Formula & Symmetry & System & Theory & Remark & Result \\
\hline
Ag$_{2}$ScAlO$_{4}$ & P-3m1 & temp. 600 K & r2SCAN meta-GGA & - & median free path (heat carriers) 12 nm; median speed (heat carriers) 4.4 km/s; median lifetime (heat carriers) 2.9 ps \\
TiRhAs & F-43m & electrons in the conduction band & r2SCAN + spin-orbit coupling & The undoped crystal's own electrons and holes change the coefficient by 10 μV/K or more up to 10¹⁸ per cm³ at 900 K, and the second set's often at heavier doping and lower temperature too. Those values hang on the gap, and on giving electrons and holes the same relaxation time. r2SCAN usually makes a gap too narrow. HSE06 gives these bands a gap of 1.59 eV & highest power factor over relaxation time (300 K) 13 ×10¹⁰ W/(m K² s); highest power factor over relaxation time (600 K) 46 ×10¹⁰ W/(m K² s); highest power factor over relaxation time (900 K) 78 ×10¹⁰ W/(m K² s) \\
Al$_{2}$GeSe & I-42d & - & r2SCAN meta-GGA & - & band gap's slope at 300 K -0.49 meV/K; band gap's zero point shift -86 meV; band gap's shift at 300 K -186 meV; band gap's change from 0 to 300 K -100 meV; mean electronic permittivity 9.20 \\
CaBe2Ge2-type CeNi$_{2}$As$_{2}$ & - & - & r2SCAN meta-GGA & - & mean phonon frequency (Ce) 109 cm-1; mean phonon frequency (Ni) 158 cm-1; mean phonon frequency (As) 175 cm-1 \\
Bi3TaO7 & P-1 & - & r2SCAN meta-GGA & - & mean longitudinal polar phonon 57 meV \\
K$_{3}$GdAs$_{2}$S$_{8}$ & C2/c & - & r2SCAN+rVV10 & - & rms displacement along one axis at 298 K (K) 0.222 Å; rms displacement along one axis at 298 K (Gd) 0.119 Å; rms displacement along one axis at 298 K (As) 0.125 Å; rms displacement along one axis at 298 K (S) 0.148 Å \\
NiAsF & P2$_{1}$ & - & r2SCAN and PBEsol+U & - & elastic constant (C44) 62.5 GPa; elastic constant (C55) 34.3 GPa; elastic constant (C66) 52.7 GPa; elastic constant (C15) -0.3 GPa; elastic constant (C25) -3.8 GPa; elastic constant (C35) -1.6 GPa \\
LiSrBi & Pnma & mobile holes (h⁺) & r2SCAN + spin-orbit coupling & The undoped crystal's own electrons and holes change the coefficient by 10 μV/K or more up to 10¹⁸ per cm³ at 600 K and up to 10¹⁹ at 900 K, and the second set's often at heavier doping and lower temperature too. Those values hang on the gap, and on giving electrons and holes the same relaxation time. r2SCAN usually makes a gap too narrow. HSE06 gives these bands a gap of 0.50 eV & highest power factor over relaxation time (with a coefficient of at least 100 microvolt per K, 300 K) 2.8 ×10¹⁰ W/(m K² s) \\
rorisite (calcium fluorochloride) & - & temp. 600 K & r2SCAN meta-GGA & - & lattice thermal conductivity within one 100 nm grain (a) 2.1 W/(m K); lattice thermal conductivity within one 100 nm grain (b) 2.1 W/(m K); lattice thermal conductivity within one 100 nm grain (c) 1.1 W/(m K) \\
magnesium hydrogen selenite (Mg(HSeO$_{3}$)$_{2}$) & P2$_{1}$/c & temp. 300 K & r2SCAN meta-GGA & - & median free path (heat carriers) 24 nm; median speed (heat carriers) 2.6 km/s; median lifetime (heat carriers) 8.4 ps \\
Ho(TeO$_{3}$)Cl & Pnma & temp. 600 K & r2SCAN meta-GGA & - & median speed (heat carriers along the worst direction) 1.2 km/s; median lifetime (heat carriers along the worst direction) 2.7 ps \\
Sr3Y2UP6 & C2/m & - & r2SCAN+rVV10 & - & isochoric specific heat at 298 K 0.321 J/(g K) \\
ZnInGaSe$_{3}$S & P1 & temp. 600 K & r2SCAN+rVV10 & - & median free path (heat carriers) 47 nm; median speed (heat carriers) 2.1 km/s; median lifetime (heat carriers) 19 ps \\
stannite Cu2CdGeSe4 & I-42m & - & r2SCAN meta-GGA & - & rms displacement at 298 K (Se, c) 0.105 Å; rms displacement at 298 K (Se, perpendicular to c) 0.104 Å \\
CaAg$_{2}$GeS$_{4}$ & I222 & - & r2SCAN meta-GGA & without LO-TO splitting & highest zone-center phonon 386 cm-1 \\
SrYAl$_{3}$O$_{7}$ & Cmm2 & electrons in the conduction band & HSE06 + spin-orbit coupling & - & Seebeck coefficient at 600 K (doping 1e+18 per cm³) -483 μV/K; Seebeck coefficient at 600 K (doping 1e+19 per cm³) -288 μV/K; Seebeck coefficient at 600 K (doping 1e+20 per cm³) -116 μV/K \\